crystal & space group & case & theory & remark & result & experiment \\
\hline
HfZrTiPdNi₃As₄ & #1 & - & r2SCAN meta-GGA & - & lattice parameter a 3.779 angstrom; b-axis lattice constant 6.396 angstrom; unit-cell edge length c 7.295 angstrom & - \\
GeSi₁₃ & #5 & neutral interstitial H (Hᵢ), supercell size: 56 atoms, chemical potential limit: Ge-rich & PET-OMat-S (machine-learned potential) & - & ΔEf 1.28 eV & - \\
orthorhombic silicon diphosphide & #62 & sheet, 3 monolayers & HISS & - & ionization potential 6.33 eV & - \\
Hf₄GaGeC₂ (112̄0) surface & #187 & 8.2-Å-thick slab & HSE06 hybrid DFT & - & E_vac − EF 3.35 eV & - \\
Cs₃PS₃ & #160 & neutral interstitial Li (Liᵢ), 56-atom simulation cell & GGA-PBEsol & - & total spin moment per cell 1 μ_B; max. atomic spin moment ms 0.276 μ_B & - \\
Pt₄SSe₅Te₂ & #1 & neutral Se on the Pt site (Se_Pt) (site 4 of 4), 24-atom simulation cell & HISS & - & D(E) averaged from about 0.4 eV below to about 0.4 eV above EF 0.137 states/eV per atom & - \\
K2Cd3SnP4 & P1 & neutral Ar interstitial, 30-atom cell, from the pure elements & PET-MAD-S 1.6 (machine-learned potential) & - & ΔEf 2.46 eV & - \\
FePt₂Pd₂Ni₃ & #10 & - & MACE-MPA-0 (machine-learned potential) & - & E_form -0.04 eV/atom & - \\
ZrOTe & #129 & - & MACE-MPA-0+D3(BJ) (machine-learned potential) & doubtful: it relaxed to a cell whose proportions differ from the given one's by over 8% & average volume per atom 17.9 Å³ per atom & - \\
PbFCl-type calcium hydride chloride & #129 & Br incorporated on the Cl sublattice (Br_Cl), 1/16 substitution & HSE06 hybrid DFT & - & energy of substitution 0.51 eV & - \\
In₃Ga₂As₄Sb (112̄0) surface & #160 & 8.5-Å-thick slab & MS0 & - & CBM depth below vacuum 3.89 eV & - \\
SnSi₆C & #156 & neutral Si monovacancy (V_Si) (site 2 of 6), 32-atom simulation cell & LAK & - & D(E) averaged from about 0.4 eV below to about 0.4 eV above EF 0.179 states/eV per atom & - \\
ordered Sc₀.₇₅In₀.₂₅N & #59 & - & HSE12 & - & calculated E_gap 1.98 eV & - \\
SnGe₂Se₂Te (110) surface & #36 & 11.4-Å-thick slab & DFT-LDA & doubtful: it includes the strain energy of another functional's geometry & surface energy 0.23 J m-2 & - \\
Au₂AgIn₂Sn & #115 & Ni incorporated on the Au sublattice (Ni_Au), 1/8 substitution & r2SCAN meta-GGA & - & energy of substitution 0.31 eV & - \\
UCu₂Ge₂ & #139 & - & PBEsol+SOC & - & D(E) averaged from about 0.2 eV below to about 0.2 eV above EF 1.348 states/eV per atom; max. atomic spin moment ms 1.905 μ_B; magnitude of the largest atomic orbital magnetic moment 2.493 μ_B & ordered moment = 1.6 μB (ThCr2Si2 type, for U) \\